1. LiAuS in Fddd, (110) surface: r²SCAN+rVV10 surface energy 0.63 J/m2
2. Nd-Ni-Sn compound NdNi2Sn2 in P4/nmm, #129, (102) surface, no spin: r2SCAN meta-GGA surface energy 1.21 J/m2
3. Mn$_{2}$In$_{2}$O$_{7}$ in Fd$\bar{3}$m, (211) face: r2SCAN meta-GGA surface energy 1.80 J/m2
4. ScPtAl in Pnma, (100) face: r2SCAN meta-GGA surface energy 1.60 J/m2
5. LaScSe$_{3}$ in Pnma, (101) face: r²SCAN+rVV10 surface energy 0.60 J/m2
6. GaRuO$_{4}$ in P2/c, (100) face: r2SCAN meta-GGA (remark: may be polar) surface energy 2.02 J/m2
7. ZrV$_{2}$C in Cmmm, (041) face: r²SCAN+rVV10 surface energy 2.57 J/m2
8. ErRhP in Pnma, (001) surface: r2SCAN meta-GGA surface energy 1.40 J/m2
9. TiGeSi in Cmcm, (151) surface: r2SCAN meta-GGA surface energy 1.41 J/m2
10. Fe$_{7}$Co$_{4}$Ga in P$\bar{1}$, (12$\bar{1}$) face: r2SCAN meta-GGA surface energy 2.43 J/m2
11. In$_{4}$SiO$_{8}$ in C2/m, (111) face: r2SCAN meta-GGA surface energy 0.25 J/m2
12. Ag$_{2}$MgGeO$_{4}$ in Pc, (10$\bar{1}$) face: r2SCAN meta-GGA (remark: may be polar) surface energy 0.94 J/m2